First-principles data

Q: What does RPBE//rev-vdW-DF2 give for NH3(ads) → NH2(ads) + H(ads) on Me-amd-precovered (1.9 nm⁻²) Ru(0001) (1.59 nm² cell, Me-amd: N,N'-dimethylacetamidinate) (remark: any barrier to entering the layer is left out)?
A: The energy of the activated complex relative to the reactant in the gas phase is 0.94 eV.

Task: estimate the rev-vdW-DF2 result for the reaction Mo(PhEt)2* → Mo(cyclo[C(CHCH3)CHCHCHCHCH])(PhEt)* + H* on Mo(321) precovered with 0.6 PhEt per nm² (1.67 nm² cell, PhEt: ethylbenzene) (remark: this method missed its lab check on clean surfaces' barriers; any barrier to entering the layer is left out).
Answer: energy of the activated complex relative to the reactant in the gas phase -5.00 eV

Q: What does rev-vdW-DF2 give for the reaction Al(N(CH3)2)3* → Al(N(CH3)2)2* + N(CH3)2* on Al-terminated θ-CuAl2(001) precovered with 2.2 acac per nm² (1.83 nm² cell, acac: acetylacetonate) (remark: this method missed its lab check on clean surfaces' barriers; the layer has a lower arrangement that the search missed; the surface itself rearranges; the layer rearranges into a higher form than its reference, and a lower one may exist)?
A: The energy of the activated complex relative to the reactant in the gas phase is 0.20 eV and the ΔΔE_TS (covered − clean, each vs. gas phase) is 2.01 eV.

Q: What does RPBE//rev-vdW-DF2 give for the reaction Ir(CH2CHCHCH2)(Cp)* → Ir(Cp)* + CH2CHCHCH2* on Ir(211) precovered with 7.7 NH per nm² (1.82 nm² cell) (remark: the barrier may be too high, as the path starts above the reactants' lowest state; any barrier to entering the layer is left out)?
A: The energy of the activated complex relative to the reactant in the gas phase is 1.04 eV.

Q: What does RPBE//rev-vdW-DF2 give for the reaction Ru(Me-amd)2(CO)2* → Ru(Me-amd)(CO)2* + Me-amd* on Al-terminated RuAl(100) precovered with 14.9 Al per nm² (1.61 nm² cell, Me-amd: N,N'-dimethylacetamidinate) (remark: the surface itself rearranges; the layer is metastable; DFT didn't follow the whole path)?
A: The energy of the activated complex relative to the reactant in the gas phase is 1.66 eV.

Q: What does optB88-vdW//rev-vdW-DF2 give for CH3CH2OH* → CH3CH2O* + H* on Rh(111) precovered with 3.0 PF3/nm² (1.01 nm² cell) (remark: the same calculation in rev-vdW-DF2 missed its lab check on clean surfaces' barriers; any barrier to entering the layer is left out)?
A: The energy of the activated complex relative to the reactant in the gas phase is -0.09 eV.

Task: estimate the r²SCAN+rVV10//rev-vdW-DF2 result for the reaction Ti(N(CH3)2)3(Cp)* → Ti(N(CH3)2)3* + (Cp)* on Si-terminated C54-TiSi2(111) precovered with 7.7 CH3 per nm² (1.82 nm² cell) (remark: the same calculation in rev-vdW-DF2 missed its lab check on clean surfaces' barriers; the surface itself rearranges; only an estimate, as no saddle converged).
Answer: energy of the activated complex relative to the reactant in the gas phase 1.56 eV

Task: estimate the optB88-vdW//rev-vdW-DF2 result for the reaction TiF4* → TiF3* + F* on Al-terminated γ-TiAl(110) precovered with 6.6 C2H5 per nm² (1.37 nm² cell) (remark: the same calculation in rev-vdW-DF2 missed its lab check on clean surfaces' barriers; the surface itself rearranges; the layer rearranges into a higher form than its reference, and a lower one may exist; may include a further rebuilding of the surface; any barrier to entering the layer is left out).
Answer: energy of the activated complex relative to the reactant in the gas phase -0.04 eV